compound & case & functional & remark & position of the 0/-1 charge transition level relative to the valence-band maximum of 4H-SiC [eV] & position of the -1/-2 charge transition level relative to the valence-band maximum of 4H-SiC [eV] \\
\hline
interstitial C near the interface of SiO2 on the polar faces of 4H-SiC (model 3) & 0.9 Å into the amorphous SiO2 from interface 1, the Si face, (0001), of 4H-SiC against SiO2, bonded to 1 C + 1 H at charge +2, bonded to 1 C + 1 H + 1 Si at charge -2 & HISS & one site in one model; one charge is only metastable; the defect moves or rebonds away from this site; the same calculation in HSE06 missed its lab check & 3.93 & 4.44 \\